[r2SCAN+rVV10 shifted to the HSE06 gap] triclinic C20H17ClN2O4 in P1: onset of direct absorption at 1 per μm = 4.17 eV, calculated onset above band gap = 0.04 eV, onset of direct absorption at 10 per μm = 4.17 eV, direct absorption at 589 nm = 0.00 per μm, efficiency of an ideal solar cell 0.5 μm thick by direct absorption = 0.0 %
[r2SCAN+U+rVV10 shifted to the HSE06 gap] monoclinic sodium chromium bromide (Na2CrBr4) in C2/m: onset of direct absorption at 1 per μm = 3.18 eV, calculated onset above band gap = 0.08 eV, onset of direct absorption at 10 per μm = 5.17 eV, direct absorption at 589 nm = 0.00 per μm, efficiency of an ideal solar cell 0.5 μm thick by direct absorption = 1.6 %
[r2SCAN shifted to the HSE06 gap] trigonal K2TeF6 in P31c: onset of direct absorption at 1 per μm = 6.04 eV, calculated onset above band gap = 0.02 eV, onset of direct absorption at 10 per μm = 6.25 eV, direct absorption at 589 nm = 0.00 per μm, efficiency of an ideal solar cell 0.5 μm thick by direct absorption = 0.0 %
[r2SCAN shifted to the HSE06 gap] monoclinic cesium thorium rhenium nitride (CsThReN4) in P21/m: onset of direct absorption at 1 per μm = 3.57 eV, calculated onset above band gap = 0.20 eV, onset of direct absorption at 10 per μm = 3.74 eV, direct absorption at 589 nm = 0.00 per μm, efficiency of an ideal solar cell 0.5 μm thick by direct absorption = 1.0 %
[r2SCAN shifted to the HSE06 gap] rhombohedral NaRh(CO3)2 in R-3: onset of direct absorption at 1 per μm = 3.98 eV, calculated onset above band gap = 0.07 eV, onset of direct absorption at 10 per μm = 4.25 eV, direct absorption at 589 nm = 0.00 per μm, efficiency of an ideal solar cell 0.5 μm thick by direct absorption = 0.0 %
[r2SCAN shifted to the HSE06 gap] orthorhombic Sr2GdCu2GaO7 in Ima2: onset of direct absorption at 1 per μm = 3.40 eV, calculated onset above band gap = 0.65 eV, onset of direct absorption at 10 per μm = 3.50 eV, direct absorption at 589 nm = 0.00 per μm, efficiency of an ideal solar cell 0.5 μm thick by direct absorption = 1.3 %
[r2SCAN+rVV10 shifted to the HSE06 gap] trigonal lithium lead neptunium bromide (LiPbNpBr6) in P-31c: onset of direct absorption at 1 per μm = 3.45 eV, calculated onset above band gap = 0.10 eV, onset of direct absorption at 10 per μm = 4.18 eV, direct absorption at 589 nm = 0.00 per μm, efficiency of an ideal solar cell 0.5 μm thick by direct absorption = 1.1 %
[r2SCAN shifted to the HSE06 gap] monoclinic calcium hafnium tin oxide (Ca2HfSnO6) in P21/c: onset of direct absorption at 1 per μm = 6.28 eV, calculated onset above band gap = 0.15 eV, onset of direct absorption at 10 per μm = 6.56 eV, direct absorption at 589 nm = 0.00 per μm, efficiency of an ideal solar cell 0.5 μm thick by direct absorption = 0.0 %
[r2SCAN+rVV10 shifted to the HSE06 gap] rhombohedral cesium yttrium beryllium bromide (CsYBe2Br8) in R-3: onset of direct absorption at 1 per μm = 4.46 eV, calculated onset above band gap = 0.06 eV, onset of direct absorption at 10 per μm = 5.14 eV, direct absorption at 589 nm = 0.00 per μm, efficiency of an ideal solar cell 0.5 μm thick by direct absorption = 0.0 %
[r2SCAN+rVV10 shifted to the HSE06 gap] monoclinic potassium copper magnesium chloride (K2Cu2MgCl6) in C2/m: onset of direct absorption at 1 per μm = 3.98 eV, calculated onset above band gap = 0.23 eV, onset of direct absorption at 10 per μm = 4.93 eV, direct absorption at 589 nm = 0.00 per μm, efficiency of an ideal solar cell 0.5 μm thick by direct absorption = 0.1 %
[r2SCAN+rVV10 shifted to the HSE06 gap] Rb2ZnGeS4 in Fddd: onset of direct absorption at 1 per μm = 4.16 eV, calculated onset above band gap = 0.12 eV, onset of direct absorption at 10 per μm = 4.42 eV, direct absorption at 589 nm = 0.00 per μm, efficiency of an ideal solar cell 0.5 μm thick by direct absorption = 0.0 %
[r2SCAN+rVV10 shifted to the HSE06 gap] monoclinic C9H6O3W in P21/m: onset of direct absorption at 1 per μm = 3.63 eV, calculated onset above band gap = 0.08 eV, onset of direct absorption at 10 per μm = 3.74 eV, direct absorption at 589 nm = 0.00 per μm, efficiency of an ideal solar cell 0.5 μm thick by direct absorption = 0.8 %
[r2SCAN+rVV10 shifted to the HSE06 gap] monoclinic C13H16O4S in P21: onset of direct absorption at 1 per μm = 4.83 eV, calculated onset above band gap = 0.04 eV, onset of direct absorption at 10 per μm = 4.85 eV, direct absorption at 589 nm = 0.00 per μm, efficiency of an ideal solar cell 0.5 μm thick by direct absorption = 0.0 %
[r2SCAN+U shifted to the HSE06 gap] rhombohedral CaFeTi(PO4)3 in R3c: onset of direct absorption at 1 per μm = 4.25 eV, calculated onset above band gap = 0.23 eV, onset of direct absorption at 10 per μm = 4.36 eV, direct absorption at 589 nm = 0.00 per μm, efficiency of an ideal solar cell 0.5 μm thick by direct absorption = 0.0 %
[r2SCAN+rVV10 shifted to the HSE06 gap] monoclinic Cs3Bi2P3S12 in P21/c: onset of direct absorption at 1 per μm = 3.16 eV, calculated onset above band gap = 0.35 eV, onset of direct absorption at 10 per μm = 3.56 eV, direct absorption at 589 nm = 0.00 per μm, efficiency of an ideal solar cell 0.5 μm thick by direct absorption = 2.9 %
[r2SCAN shifted to the HSE06 gap] monoclinic calcium copper platinum oxide (Ca7CuPt2O12) in C2: onset of direct absorption at 1 per μm = 3.23 eV, calculated onset above band gap = 0.05 eV, onset of direct absorption at 10 per μm = 5.07 eV, direct absorption at 589 nm = 0.00 per μm, efficiency of an ideal solar cell 0.5 μm thick by direct absorption = 2.5 %
[r2SCAN shifted to the HSE06 gap] hexagonal bismuth(III) phosphate in P3121: onset of direct absorption at 1 per μm = 5.90 eV, calculated onset above band gap = 0.12 eV, onset of direct absorption at 10 per μm = 6.06 eV, direct absorption at 589 nm = 0.00 per μm, efficiency of an ideal solar cell 0.5 μm thick by direct absorption = 0.0 %
[r2SCAN+rVV10 shifted to the HSE06 gap] monoclinic (NH4)3P3O6N3H3·H2O in P21: onset of direct absorption at 1 per μm = 7.84 eV, calculated onset above band gap = 1.38 eV, onset of direct absorption at 10 per μm = 8.45 eV, direct absorption at 589 nm = 0.00 per μm, efficiency of an ideal solar cell 0.5 μm thick by direct absorption = 0.0 %
[r2SCAN+rVV10 shifted to the HSE06 gap] ZnAu2F8 in C2/m: onset of direct absorption at 1 per μm = 3.84 eV, calculated onset above band gap = 0.30 eV, onset of direct absorption at 10 per μm = 5.52 eV, direct absorption at 589 nm = 0.00 per μm, efficiency of an ideal solar cell 0.5 μm thick by direct absorption = 0.3 %
[r2SCAN shifted to the HSE06 gap with spin–orbit coupling] C4H10Bi in P21/c: onset of direct absorption at 1 per μm = 2.92 eV, calculated onset above band gap = 0.00 eV, onset of direct absorption at 10 per μm = 3.17 eV, direct absorption at 589 nm = 0.00 per μm, efficiency of an ideal solar cell 0.5 μm thick by direct absorption = 5.5 %
[r2SCAN+rVV10 shifted to the HSE06 gap] monoclinic thallium lead chloride (Tl2PbCl8) in C2/m: onset of direct absorption at 1 per μm = 3.21 eV, calculated onset above band gap = 0.32 eV, onset of direct absorption at 10 per μm = 3.44 eV, direct absorption at 589 nm = 0.00 per μm, efficiency of an ideal solar cell 0.5 μm thick by direct absorption = 2.4 %
[r2SCAN shifted to the HSE06 gap] rhombohedral calcium lanthanum niobium oxide (Ca2LaNbO6) in R3: onset of direct absorption at 1 per μm = 5.41 eV, calculated onset above band gap = 0.09 eV, onset of direct absorption at 10 per μm = 5.45 eV, direct absorption at 589 nm = 0.00 per μm, efficiency of an ideal solar cell 0.5 μm thick by direct absorption = 0.0 %
[r2SCAN shifted to the HSE06 gap] monoclinic Ca3SiO4Cl2 in P21/c: onset of direct absorption at 1 per μm = 6.75 eV, calculated onset above band gap = 0.66 eV, onset of direct absorption at 10 per μm = 7.62 eV, direct absorption at 589 nm = 0.00 per μm, efficiency of an ideal solar cell 0.5 μm thick by direct absorption = 0.0 %
[r2SCAN shifted to the HSE06 gap] trigonal TlY(SeO4)2 in P-3m1: onset of direct absorption at 1 per μm = 6.16 eV, calculated onset above band gap = 0.49 eV, onset of direct absorption at 10 per μm = 6.33 eV, direct absorption at 589 nm = 0.00 per μm, efficiency of an ideal solar cell 0.5 μm thick by direct absorption = 0.0 %
[r2SCAN+rVV10 shifted to the HSE06 gap] hexagonal cesium lutetium selenide (CsLuSe2) in P63/mmc: onset of direct absorption at 1 per μm = 3.49 eV, calculated onset above band gap = 0.85 eV, onset of direct absorption at 10 per μm = 3.60 eV, direct absorption at 589 nm = 0.00 per μm, efficiency of an ideal solar cell 0.5 μm thick by direct absorption = 1.0 %
[r2SCAN shifted to the HSE06 gap] monoclinic rubidium calcium thorium oxide (Rb2CaThO4) in P2/m: onset of direct absorption at 1 per μm = 5.06 eV, calculated onset above band gap = 0.48 eV, onset of direct absorption at 10 per μm = 5.96 eV, direct absorption at 589 nm = 0.00 per μm, efficiency of an ideal solar cell 0.5 μm thick by direct absorption = 0.0 %
[r2SCAN shifted to the HSE06 gap] monoclinic potassium erbium double tungstate (remark: 4f levels left out): onset of direct absorption at 1 per μm = 5.28 eV, calculated onset above band gap = 0.16 eV, onset of direct absorption at 10 per μm = 5.40 eV, direct absorption at 589 nm = 0.00 per μm, efficiency of an ideal solar cell 0.5 μm thick by direct absorption = 0.0 %
[r2SCAN shifted to the HSE06 gap] tetragonal scandium zirconium oxide (Sc2Zr8O19) in P-4m2: onset of direct absorption at 1 per μm = 5.12 eV, calculated onset above band gap = 0.99 eV, onset of direct absorption at 10 per μm = 5.70 eV, direct absorption at 589 nm = 0.00 per μm, efficiency of an ideal solar cell 0.5 μm thick by direct absorption = 0.0 %
[r2SCAN+rVV10 shifted to the HSE06 gap] rhombohedral rubidium cerium dysprosium sulfide (Rb4CeDy3S8) in R-3m (remark: 4f levels left out): onset of direct absorption at 1 per μm = 5.24 eV, calculated onset above band gap = 2.42 eV, onset of direct absorption at 10 per μm = 5.44 eV, direct absorption at 589 nm = 0.00 per μm, efficiency of an ideal solar cell 0.5 μm thick by direct absorption = 2.7 %
[r2SCAN shifted to the HSE06 gap] Rb3Pa2PuO9 in P-3m1: onset of direct absorption at 1 per μm = 2.88 eV, calculated onset above band gap = 0.02 eV, onset of direct absorption at 10 per μm = 3.61 eV, direct absorption at 589 nm = 0.00 per μm, efficiency of an ideal solar cell 0.5 μm thick by direct absorption = 3.2 %
[r2SCAN shifted to the HSE06 gap] rhombohedral cesium zinc borate fluoride in R32: onset of direct absorption at 1 per μm = 6.01 eV, calculated onset above band gap = 0.53 eV, onset of direct absorption at 10 per μm = 7.01 eV, direct absorption at 589 nm = 0.00 per μm, efficiency of an ideal solar cell 0.5 μm thick by direct absorption = 0.0 %
[r2SCAN+rVV10 shifted to the HSE06 gap] triclinic C16H14N6O in P-1: onset of direct absorption at 1 per μm = 4.87 eV, calculated onset above band gap = 0.06 eV, onset of direct absorption at 10 per μm = 5.00 eV, direct absorption at 589 nm = 0.00 per μm, efficiency of an ideal solar cell 0.5 μm thick by direct absorption = 0.0 %